First-principles data

r2SCAN-D4/SMD//B3LYP-D4 with no outer waters gives the aqueous conversion of [CeCl2(OH)(H2O)5] (dodecahedral, doublet) to [CeCl2(OH)(H2O)4] (pentagonal bipyramidal, doublet) (liquid water as the balancing species) (remark: not checked against measurements; Ce's f orbital was held fixed, which can move it by several kJ/mol) a ΔG⦵ at 25 °C of 4.7 kJ/mol.

LC-ωPBE-D3(BJ)/SMD//B3LYP-D4 with no outer waters predicts that the aqueous conversion of [Ru(C4H4O5)(H2O)4]⁺ (octahedral, doublet, ligand bound by 1 alcohol O and 1 carboxyl O, protonated at carboxyl O) to [Ru(C4H4O5)(H2O)3]⁺ (octahedral, doublet, ligand bound by 1 alcohol O and 2 carboxyl O, protonated at carboxyl O) (balanced by liquid water; ligand, in any protonation state: L-malate) (remark: not checked against measurements) has a ΔG⦵ at 25 °C of -2.2 kJ/mol.

r2SCAN-D4/SMD//B3LYP-D4 with no outer waters gives the aqueous conversion of [Cu(NH2OH)(H2O)3]⁺ (roughly seesaw, singlet, ligand bound by 1 amine N, protonated at O on N) to [Cu(NH2OH)(H2O)2]⁺ (T-shaped, singlet, ligand bound by 1 amine N, protonated at O on N) (balanced by liquid water; ligand, in any protonation state: hydroxylamine) (remark: not checked against measurements) a ΔG⦵ at 25 °C of -2.3 kJ/mol.

r2SCAN-D4/SMD//B3LYP-D4 with no outer waters gives the aqueous conversion of [TiCl(H2O)5]³⁺ (octahedral, singlet) to [TiCl(H2O)7]³⁺ (square antiprismatic, singlet) (liquid water as the balancing species) (remark: not checked against measurements) a ΔG⦵ at 25 °C of 25.6 kJ/mol.